{"formula": "Zr5Si4", "sg": "P41212", "xc": "r2SCAN meta-GGA", "atomic volume [Å3/atom]": 18.5}